Calculated properties

r²SCAN run on amorphous Si0.5Ta0.5O1.93N0.21–GaN interface (remark: a learned potential made the glass) finished: ρ (insulator) = 4.773 g cm⁻³, high-frequency dielectric constant of the insulator = 3.144
r²SCAN+rVV10 with HSE06 band edges run on Xe(110)/TiO2(101) (I4_1/amd) heterointerface finished: VBM of the film relative to the substrate = 0.40 eV, CBM of the film relative to the substrate = 3.77 eV
dielectric-dependent PBE0 run on amorphous HfO2 on GaAs (remark: a learned potential made the glass; this method failed its lab check) finished: calculated E_g (insulator) = 6.232 eV
r²SCAN+rVV10 with HSE06 band edges run on SrIn2P2(0001)/hexagonal MoTe2(0001) heterointerface finished: VBM of the film relative to the substrate = 0.58 eV, CBM of the film relative to the substrate = 0.37 eV